DFT results

Q: What does PBEsol give for GeSe2O6 (P21/c) (-0.5% biaxial strain in the (100) plane)?
A: The elastic strain energy is 0.152 meV atom⁻¹ and the mean in-plane stress σ∥ (positive = tensile) is -0.340 GPa.

Task: estimate the DD-RSH-CAM result for PS (C2/c) (at 1 GPa).
Answer: theoretical smallest valence-to-conduction band gap at the same k-point 3.331 eV

Task: estimate the PBEsol result for InCu2Sn4 (R-3m, rhombohedral) (constrained to the AgCu2Sn4 lattice).
Answer: lowest optical-branch frequency at the BZ center (negative for an imaginary mode) 61.87 cm-1

Q: What does PBEsol give for Al3P2As (Cm)?
A: The lowest optical-branch frequency at the BZ center (negative for an imaginary mode) is 71.68 cm-1.

Q: What does PBEsol give for Zn3MoO6 (R3, rhombohedral) ((0001)-plane biaxial strain: +2%) (remark: without LO-TO splitting)?
A: The highest-frequency Γ mode without LO–TO splitting is 849 cm-1.

Q: What does LDA give for Mg4ZnO5 (Immm) (-3% biaxial strain in the (010) plane)?
A: The elastic strain energy is 20.09 meV atom⁻¹ and the mean in-plane stress σ∥ (positive = tensile) is -12.57 GPa.

Q: What does mTASK give for K2YBiS4 (P2/m, monoclinic)?
A: The electron effective mass m* is 0.50 m_e.

Task: estimate the PBEsol result for Ba3GaO4F (I4/mcm) (remark: without LO-TO splitting).
Answer: highest-frequency Γ mode without LO–TO splitting 618 cm-1